DFT results

1. O vacancy with added 2 H near the interface of amorphous Al2O3 on β-Ga2O3(-201), 1.1 Å from interface 1 on the amorphous Al2O3 side: HSE06 (remark: one site in one model; a lower structure may be missing; includes a wider rearrangement of the stack; not checked against measurements) binding energy (positive if bound) relative to 2 separate atoms of interstitial H 5.3 Å into the amorphous Al2O3 (Fermi level at mid-gap of β-Ga2O3) -3.21 eV